{"compound": "V_N near the Si3N4/GaN interface on the polar faces of GaN", "system": "3.4 Å into the amorphous Si3N4 from interface 1, the Ga face, (0001), of GaN against Si3N4, total charge +2, reaction: H in the N vacancy → the vacancy + H on a nearby anion", "method": "HSE06 hybrid DFT", "remark": "one path at one site in one model; the reactants have a lower arrangement; not checked against measurements", "forward activation energy [eV]": 1.53, "reaction energy ΔEr (EFS − EIS) [eV]": -0.38}
{"compound": "solid Ir(C11H18P)(CO) (C11H18P has SMILES CCP(CC)CCc1cc[cH-]c1)", "system": "molecular crystal, space group Pna21, 4 formula units per primitive cell, hypothetical packing copied from the Rh analogue", "method": "r2SCAN+rVV10//rev-vdW-DF2", "remark": "the same calculation in rev-vdW-DF2 missed its lab check on differences between like compounds", "E_sub (no ZPE or thermal corrections) [kJ/mol]": 126.2, "subl. enthalpy (298 K, ΔE_static − 2RT approximation) [kJ/mol]": 121.2}
{"compound": "clean Rh(111) surface", "system": "C atom (bonded to O and 2 C, and to Rh of the surface; C-O 1.40 Å, C-C 1.44 to 1.51 Å, C-surface Rh 2.08 Å) of intact adsorbed hexafluoroacetylacetone (enol), adsorption density 1.01 nm⁻²", "method": "r2SCAN ΔSCF on r2SCAN+rVV10 geometries", "remark": "not checked against measurements", "core-level C 1s binding-energy shift (relative to C bonded to O and 2 C in gaseous Hhfac, 1.31, 1.36 and 1.52 Å from its heavy neighbours, after adding the adsorbate-free surface's work function) [eV]": -3.25, "initial-state part of the C 1s shift (relative to C bonded to O and 2 C in gaseous Hhfac, 1.31, 1.36 and 1.52 Å from its heavy neighbours, after adding the adsorbate-free surface's work function) [eV]": -0.31, "final-state (screening) part of the C 1s shift (relative to C bonded to O and 2 C in gaseous Hhfac, 1.31, 1.36 and 1.52 Å from its heavy neighbours, after adding the adsorbate-free surface's work function) [eV]": -2.94}
{"compound": "vacuum-separated HfO2 (110) slab containing 6 cation planes and constructed from the tetragonal structure (space group P42/nmc)", "system": "indices referred to a 3.6 × 3.6 × 5.2 Å cell, 1 × (2 N substituting for 3 O) per 26 Å² surface cell on each side", "method": "r2SCAN on r2SCAN+rVV10 geometries", "remark": "not checked against measurements; it may have no barrier to the lower form; only metastable", "γ_surf (mean of both faces, relative to the crystal and free NH3 and H2O at 0 K) [J/m^2]": 4.96, "relative energy (references: monoclinic P21/c bulk, free NH3 and free H2O, 0 K) [meV per cation]": 1490.0, "magnitude of the vacuum-level offset between the two faces [eV]": 0.00}
{"compound": "O vacancy in the vicinity of the a-InGaZnO4/a-SiO2 interface (model no. 2)", "system": "6.4 Å into the amorphous InGaZnO4 from interface 2, total charge +1, reaction: H in the O vacancy → the vacancy + H on a nearby anion", "method": "HISS", "remark": "one path at one site in one model; not checked against measurements", "forward activation energy [eV]": 2.18, "activation energy for the reverse reaction, Ea,r [eV]": 1.57, "reaction energy ΔEr (EFS − EIS) [eV]": 0.61}
{"compound": "polar orthorhombic (Pca21) HfO2 with Ca on 3.12% of the cation sites and compensating vacancies on 1.56% of the O sites", "system": "(111) film, +1% biaxial strain, Hf31CaO63 SQS cell, homogeneous polarization switching with polar and spacer layers interchanged", "method": "HSE06 on r2SCAN+rVV10 geometries", "remark": "another path to the same state is lower", "computed energy gap (at the transition state) [eV]": 5.45}
{"compound": "unsupported 6-cation-layer (001) slab cleaved from ferroelectric o-ZrO2 (Pca21)", "system": "bulk P ∥ c, 1 H2O/face taken up in a 27 Å² cell, P+ and P− faces as cut", "method": "one-shot HSE06 on r2SCAN+rVV10 orbitals and geometries", "remark": "not checked against measurements; the film left that phase as it relaxed, and what it became depends on the search; sensitive to the arrangement of H; the k-mesh can miss a band edge", "ionization potential (IP) on the positive-polarization side [eV]": 7.80, "ionization energy of the negative polar surface [eV]": 7.90, "E_vac − E_CBM at the positive polar face [eV]": 2.35, "χ (P⁻ surface) [eV]": 2.45, "computed energy gap (counting any surface states) [eV]": 5.45}
{"compound": "Os (osmium)", "space_group": "#194", "system": "vacancy-assisted Ru migration, on the Os sublattice, in a pair with one Os vacancy", "method": "r2SCAN meta-GGA", "QTAIM (Bader) net atomic charge of Ru at the saddle point [e]": 0.06, "μ(Ru) at the transition state [μB]": 0.0, "relaxation volume ΔV_rel at the transition state [Å^3]": -1.5, "shortest Ru–Os separation in the transition-state geometry [Å]": 2.40}